formula  space group  system  theory  remark  result
H* + RuCl4* → HCl* + RuCl3* on Al-terminated RuAl(100)  -  -  r²SCAN+rVV10//rev-vdW-DF2  the same calculation in rev-vdW-DF2 missed its lab check; only an estimate, as no saddle converged  activation energy Ea (reference: reactants adsorbed separately) 2.78 eV
S-substituted β-Ga2O3 (C2/m, S on O sites, S/(S+O) = 5.56 at.%, 3.2×10²¹ cm⁻³)  -  periodic array of neutral dopants, site beside 3 Ga (1 of them tetrahedral), at the undoped r2SCAN lattice, no spin-orbit coupling  LAK on r²SCAN geometries  not checked against measurements  doping-induced conduction band edge shift (aligned at the host cores) 0.280 eV; unfolded weight at the conduction band edge Ec 93 %; proportion of the CBM wavefunction residing on S 2.6 %
bare C54-TiSi2(001)  -  inhibitor layer of trimethoxy(propyl)silane (bound by Si(nPr)(OMe)3 → SiC5H13O2* + CH3O*), 1.57 nm² cell  rev-vdW-DF2//r²SCAN+rVV10  r2SCAN+rVV10 missed its lab check on layers' densities and losses; sensitive to the site; the slab has a lower form  ΔE per molecule added, θ = 0 → 0.6 nm⁻² -2.63 eV; ΔE per molecule added, θ = 0.6 → 1.3 nm⁻² -2.65 eV; ΔE per molecule added, θ = 1.3 → 1.9 nm⁻² -1.24 eV
NbC  Fm-3m, cubic  cleavage along the (211) plane, a cut that shares one atomic plane's atoms between the two sides, with C outermost on one side and Nb on the other  r2SCAN  this cut was chosen for its relaxed work, and a flat one may break fewer bonds  broken-bond density 32.5 per nm²
zinc-blende ZnS(110), with one H2S for each top Zn, a third of them split into SH and H  -  surface Zn atom (bonded to 4 S; 2.0 Å below the surface's top heavy atom; one of 6 alike)  r²SCAN+rVV10  the surface is metastable, as it has a lower form  minimum Zn–S bond length 2.29 Å; Zn-S bond length (max) 2.45 Å
clean Ru(0001) surface  -  RuO4 adsorbed on a full inhibitor layer of thiophene (bound by thiophene → C4H4S*; 2.5 per nm²), at a gas pressure of 10 Pa, in a 1.57 nm² simulation cell  transition-state theory on rev-vdW-DF2//r²SCAN+rVV10  not checked against measurements; with estimated vibrations  log₁₀ of the equilibrium fractional surface coverage of the undissociated molecule at 250 °C, reactions excluded 0.0
hydroxylated monoclinic HfO2(-111) (2.3 terminal + 2.3 bridging OH nm⁻²) after adsorbing 4.6 HF nm⁻²  -  reaction HF(g) → HF(surface, split or whole), 1.31 nm² surface cell  rev-vdW-DF2//r²SCAN+rVV10  not checked against measurements; a rebuilt layer, which a real surface needn't reach  mean differential reaction energy over the range from zero to this coverage -1.62 eV; mean reaction energy between 3.1 nm⁻² and this coverage -1.59 eV
the gas-phase dissociative electron attachment e⁻ + ReO3(OMe) → ReO2(OMe) + O⁻  -  -  ωB97M-V//ωB97X-D3(BJ)  not checked against measurements  thermodynamic energy threshold E_thr at 0 K 4.15 eV
gas-phase dissociative electron capture by La(SiH3)3 to give SiH3 and the rearranged La(SiH3)2⁻ anion  -  -  B2GP-PLYP-D3(BJ)//ωB97X-D3(BJ)  not checked against measurements  thermodynamic energy threshold E_thr at 0 K 0.74 eV
aqueous-phase reaction between H2O2 and Ge(OH)4 forming H2O and Ge(OH)3(OOH)  -  purely implicit solvation in pure water, undissociated molecules at 1 M  r²SCAN-D4/SMD//B3LYP-D4  checked against only a few measurements  reaction free energy at 25 °C 18.5 kJ/mol
V_O defect in the interface region of a-HfO2 on a-In3GaZn2O8  -  site in the amorphous HfO2 film, 2.0 Å off interface 1, bonds to 2 hafnium and 1 zinc  HSE06  one site in one model; one charge is only metastable; not converged with the cell's size; a lower structure may be missing; this method missed its lab check; includes rebonding  ΔQ = (Σ mi ΔR_i²)^½ between charge states +2 and 0 14.0 amu^½ Å
zinc-blende GaP  -  Ge-on-P substitution, defects of charge -1, ignoring scattering from mobile carriers  r²SCAN + T-matrix and Boltzmann transport  this method missed its lab check on dopants that give free carriers; the defect's scattering is probably a little low  concentration of defects at which the phonon thermal conductivity at room temperature falls by 10% 9.3e+18 cm⁻³; concentration of defects at which the phonon thermal conductivity at room temperature falls by 50% 1.7e+20 cm⁻³